CrReO6 [P4/mmm] by GGA-PBEsol => electronic density of states at the Fermi level N(E_F) 0.304 states/eV per atom